Computed values

Formula & Symmetry & Case & Functional & Remark & Result \\
\hline
TiP-type HfP & P63/mmc & - & r2SCAN meta-GGA & - & resistivity rise at 300 K 0.37 % per K; resistivity at 77 K 4.4 μΩ cm; resistivity of 8nm wire along best of three axes at 300 K 45 μΩ cm; current weighted mean free path at 300 K 9.6 nm; Drude lifetime at 300 K 16 fs; electronic thermal conductivity by Wiedemann Franz at 300 K 26 W/(m K) \\
Si clathrate IV & - & temperature: 600 K & r2SCAN meta-GGA & - & lattice thermal conductivity (a) 21 W/(m K); lattice thermal conductivity (b) 21 W/(m K); lattice thermal conductivity (c) 21 W/(m K) \\
trigonal In4 Mg1 S7 & P-3m1 & - & r2SCAN+rVV10 & has imaginary modes; without LO-TO splitting & highest zone-center phonon frequency 342 cm⁻¹ \\
Nb2O5 & C2 & electrons & HSE06 + spin-orbit coupling & - & Seebeck coefficient at 300 K (doping 1e+18 per cm³) -580 μV/K; Seebeck coefficient at 300 K (doping 1e+19 per cm³) -383 μV/K; Seebeck coefficient at 300 K (doping 1e+20 per cm³) -195 μV/K; Seebeck coefficient at 300 K (doping 1e+21 per cm³) -66 μV/K \\
hexagonal H3 O9 P3 Sc2 & P63/m & - & r2SCAN meta-GGA & - & rms displacement at 298 K (Sc, c) 0.076 Å; rms displacement at 298 K (Sc, perpendicular to c) 0.128 Å; rms displacement at 298 K (H, c) 0.196 Å; rms displacement at 298 K (H, perpendicular to c) 0.187 Å; rms displacement at 298 K (P, c) 0.100 Å; rms displacement at 298 K (P, perpendicular to c) 0.114 Å \\
orthorhombic Hg1 Mg3 O4 & Pmn21 & - & r2SCAN meta-GGA & without LO-TO splitting & highest zone-center phonon frequency 578 cm⁻¹ \\
orthorhombic O6 Sr1 V2 & C222 & - & r2SCAN meta-GGA & - & strongest Raman line 1001 cm-1; strongest Raman line percent of area 28; strongest Raman line efficiency 340 ×10⁻⁹ per cm per sr; total Raman efficiency 1200 ×10⁻⁹ per cm per sr; mean electronic permittivity 3.65 \\
Ca2PtRhO6 & C2/m & - & r2SCAN meta-GGA & - & rms displacement along one axis at 298 K (Ca) 0.074 Å; rms displacement along one axis at 298 K (Pt) 0.050 Å; rms displacement along one axis at 298 K (Rh) 0.052 Å; rms displacement along one axis at 298 K (O) 0.071 Å \\
FeTaO4 & Pbcn & - & r2SCAN+U & - & mean on site force constant (Fe) 211 N/m; mean on site force constant (Ta) 505 N/m; mean on site force constant (O) 227 N/m \\
Ti3SiC2 MAX phase & - & - & r2SCAN meta-GGA & - & mean linear thermal expansion (1000 K) 9.0 ppm/K; mean linear thermal expansion (1300 K) 9.1 ppm/K \\
hexagonal H7 Mg3 Re1 & P63/mmc & - & r2SCAN meta-GGA & - & energy above hull 0.0 meV/atom; cohesive energy 2.95 eV/atom; density 4.16 g/cm³; formation energy with spin-orbit coupling -0.304 eV/atom \\
tetragonal Fe1 Pt1 Sb2 Ti2 & I-42d & - & r2SCAN meta-GGA & - & mean longitudinal polar phonon 35 meV \\